Calculated properties

| formula | space group | theory | result |
|---|---|---|---|
| hexagonal BaHSeI | P6₃mc | SevenNet-0 (machine-learned potential) | energy of formation -1.30 eV per atom |
| trigonal NaLiZnSe₂ | P3m1 | PBEsol | volume 20.6 Å³ per atom |